Calculated properties

In the lab, CSi (cubic, beta, F-43m) shows a formation enthalpy of -65.3 kJ/mol (298.15 K). RPBE predicts that rocksalt CSi [Fm-3m] (remark: doubtful: it includes the strain energy of another functional's geometry) has a ΔE_f of 0.5 eV atom⁻¹.

r2SCAN+D3(BJ) predicts that MgSnSi2O7 [C2] has a mean atomic volume of 11 Å^3/atom.

DFT (PBEsol) predicts that Hf3N8Si3 [P-6] has a directionally averaged hole effective mass (harmonic mean) of 3.573 m0.

SevenNet-0 (machine-learned potential) gives GeSi2Ti3V3 [P-6] a mean atomic volume of 15 Å^3/atom.